Computed values

tetragonal AlBaGa (space group P4/nmm, tetragonal) by r2SCAN meta-GGA -> computed bandgap energy 0.0 eV
rhombohedral AsInOZn (space group R-3m, rhombohedral) by HSE06 hybrid DFT -> computed bandgap energy 0.0 eV
tetragonal AsCd2I (space group I-42d, tetragonal), at the lattice parameters of Cd2AsBr by HSE06 hybrid DFT -> computed bandgap energy 1.6 eV
zinc-blende BeS (space group F-43m), -0.5% biaxial strain in the (111) plane by HSE06 hybrid DFT -> computed bandgap energy 4.1 eV [lab value: unstrained BeS (F-43m): band gap 5.5 eV]
MgPtPd2 (space group P4/mmm), -1% biaxial strain in the (001) plane by HSE12s -> computed bandgap energy 0.0 eV
Nb5WC3N3 (space group P3m1) by HSE06 hybrid DFT -> computed bandgap energy 0.0 eV
monoclinic ordered In0.5Ga0.25Al0.25P (space group Cm, monoclinic) by HSE06 hybrid DFT -> computed bandgap energy 2.1 eV [lab value: In0.5Ga0.25Al0.25P (alloy, F-43m): band gap 2.25 eV (disordered alloy, at direct-indirect crossover composition)]
tetragonal AgGaHg2S4 (space group I-42m, tetragonal), +2% biaxial strain parallel to (001), zero out-of-plane strain by DFT-LDA -> computed bandgap energy 0.0 eV
TaNb2Pt3Al6 (space group Cmmm) by HSE06 hybrid DFT -> computed bandgap energy 0.0 eV
monoclinic BrCaClH2O2Sr (space group Cm, monoclinic), at the lattice parameters of SrH2PbO2BrCl by GW (G0W0 from PBEsol) -> computed bandgap energy 6.7 eV
tetragonal copper zinc tin sulphide (space group I-42m, tetragonal) by N12 -> computed bandgap energy 0.4 eV
rhombohedral barium hexafluoroplumbate(IV) (space group R-3, rhombohedral) by PBEsol+D3(BJ) -> computed bandgap energy 3.3 eV
monoclinic BIMg2N2 (space group C2/c, monoclinic) by B3LYP -> computed bandgap energy 4.9 eV
Zn2Si (space group Fm-3m), -2% biaxial strain in the (001) plane by HSE12s -> computed bandgap energy 0.0 eV
CsRbAuSb (space group P21/m) by HSE06 hybrid DFT -> computed bandgap energy 1.5 eV
tetragonal ordered In0.5Ga0.25Al0.25N (space group P-42m, tetragonal), (001) biaxial strain, ε = -2% by HSE12s -> computed bandgap energy 2.1 eV